DFT results

PBE gives TaNbWC3 in P3m1 a density of electronic states g(E) within roughly 0.2 eV on either side of the Fermi level of 0.415 states/eV per atom.

PBE+U predicts that V<sub>2</sub>LuSr<sub>2</sub>O<sub>7</sub> in #107 has an average volume per atom of 12.8 Å³/atom.

revTPSS gives Al<sub>6</sub>N<sub>5</sub>Sb in #8 a density of electronic states g(E) within roughly 0.4 eV on either side of the Fermi level of 0.104 states/eV per atom.

PBEsol predicts that Cu2NiPbS4 in I-4 (-1.6% uniaxial strain along [001]) has a cell length a of 5.458 angstrom, a c of 10.23 angstrom, a calculated density of 5.678 g/cm³, an average nearest-neighbor distance of 2.252 angstrom, a minimum first-shell distance around S of 2.171 angstrom and a largest S–ligand distance in the first coordination shell of 2.266 angstrom.

PBE predicts that NiMoSi in #216 (lattice parameters set to TaNiSi values) has a density of electronic states g(E) within roughly 0.2 eV on either side of the Fermi level of 0.850 states/eV per atom, an average v<sub>F</sub> of 1.868 10⁵ m/s, a spin polarization near E<sub>F</sub> of 27.67 % and a maximum local spin moment of 1.190 μ_B.

PBE gives CaPd2Ge2 in I4/mmm a density of electronic states g(E) within roughly 0.2 eV on either side of the Fermi level of 0.523 states/eV per atom.

RPBE gives Cu<sub>2</sub>Co in #225 a density of electronic states g(E) within roughly 0.2 eV on either side of the Fermi level of 1.496 states/eV per atom, an average v<sub>F</sub> of 1.948 10⁵ m/s, a spin polarization near E<sub>F</sub> of -78.50 % and a maximum local spin moment of 1.642 μ_B.

PET-MAD-S 1.6 (machine-learned potential) gives a sheet of TaTeSe (+1.6% uniaxial strain in its plane, at right angles to a shortest lattice vector) a strain energy E<sub>s</sub> of 1.671 meV/atom and a 2D uniaxial stress σ (positive in tension) of 0.919 N/m.

PBEsol predicts that ZrHf<sub>3</sub>O<sub>8</sub> in #115 (+1.6% (100) biaxial strain) has a hole effective mass (harmonic mean over directions) of 1.161 mₑ, a strain energy E<sub>s</sub> of 5.105 meV/atom and an average in-plane stress (tensile positive) of 4.601 GPa.

WC gives PdTiS<sub>4</sub> in #10 (lattice parameters set to HfPdS<sub>4</sub> values) a calculated energy band gap of 0.00 eV.

PBE+D3(BJ) gives AlGa<sub>7</sub>P<sub>3</sub>As<sub>5</sub> in #8 (remark: doubtful: it includes the strain energy of another functional's geometry) an enthalpy of formation of -0.34 eV atom⁻¹.

PBEsol predicts that Sn<sub>3</sub>Pb<sub>3</sub>Ca<sub>2</sub> in #115 has an enthalpy of formation of -0.41 eV atom⁻¹.

PBE gives PbGe<sub>7</sub> in #25 a density of electronic states g(E) within roughly 0.2 eV on either side of the Fermi level of 0.085 states/eV per atom.

PBEsol gives NiCoRuHf in #216 a calculated density of 12.05 g/cm³, an average nearest-neighbor distance of 2.610 angstrom, a cell length a of 6.027 angstrom and a mean bond length between the Hf site and its 8 nearest neighbours of 2.610 angstrom.

SevenNet-l3i5 (machine-learned potential) predicts that NbSc<sub>2</sub>MgO<sub>6</sub> in #155 has an enthalpy of formation of -2.83 eV atom⁻¹.

HSE06@PBE gives BiLiO<sub>3</sub> in #167 a calculated direct band gap of 1.740 eV. Measurements on BiLiO3 (Pccn) find an optical gap of 1.8 eV (diffuse reflectance).